Simulation summary

Ba3Sn2Sb4 in C2/c was studied in r2SCAN + SOC, where its spin-splitting energy ΔE (VB) equals 0.00 meV, its linear-in-k valence-band spin-splitting parameter equals 0.00 eV Å, its conduction band spin-splitting energy equals 0.00 meV and its conduction-band spin-splitting coefficient α equals 0.00 eV Å.

RuCaO$_{3}$ in R$\bar{3}$c was studied in r2SCAN meta-GGA, where its absorption cross section per particle volume (C$_{abs}$/V) for a small sphere immersed in water, 400 to 700 nm equals 8.3 μm²/μm³ and its absorption cross section per particle volume (C$_{abs}$/V) for a small sphere immersed in water, 700 to 1350 nm equals 18 μm²/μm³.

Ir$_{2}$Sc in P6$_{3}$/mmc was studied in r2SCAN meta-GGA, where its bare plasma frequency ω$_{pl}$ equals 2.10 eV, its RMS Fermi velocity equals 2.88 ×10⁵ m/s, its figure of merit ρ$_{0λ}$ equals 35.9 ×10⁻¹⁶ Ω m², its smallest principal plasma frequency equals 1.57 eV, its plasma frequency along the direction where it is highest equals 2.88 eV and its ρλ along the most favorable axis equals 22.0 ×10⁻¹⁶ Ω m².

Within r2SCAN meta-GGA, InPt$_{2}$Ti$_{2}$ in P4/mbm is found to have a calculated band gap of 0.00 eV.

Within r2SCAN meta-GGA, Hf$_{2}$MgSc$_{9}$ in P4/mmm is found to have a Bader partial charge averaged over Sc sites of 0.71 e, a Bader partial charge averaged over Mg sites of -0.91 e and a Bader partial charge averaged over Hf sites of -2.75 e.

ZrPt2 in Pnma was studied in r2SCAN meta-GGA, where its principal component of the electric field gradient at the zirconium site equals -3.48 ×10²¹ V/m², its zirconium electric field gradient (EFG) asymmetry parameter equals 0.85, its Zr NQCC (absolute value) equals 14.8 MHz and its highest Zr NQR frequency equals 4.01 MHz.

Y5RuSb2 in Pnma was studied in r2SCAN+rVV10, where its Bader partial charge averaged over Y sites equals 1.40 e, its Bader partial charge averaged over Ru sites equals -2.94 e and its Bader partial charge averaged over Sb sites equals -2.04 e.

Within r2SCAN meta-GGA, LaPt4Ga in Cmmm is found to have a Ga NQCC (absolute value) of 27.9 MHz and a highest Ga NQR frequency of 15.2 MHz.